DFT results

Q: What does PBE give for the (010) surface of Pd2GeSi (Pmc21) (18.8 Å film)?
A: The avg. NN distance r<sub>NN</sub> is 2.471 Å, the film thickness t from the outermost nuclear positions is 17.59 Å and the shortest interatomic distance is 2.379 Å.